Calculated properties

Ga6NP4As (P3m1) by OFR2 -> calculated band gap Eg 0.00 eV
TiPtS2Se2 (No. 164) by revTPSS -> calculated band gap Eg 0.00 eV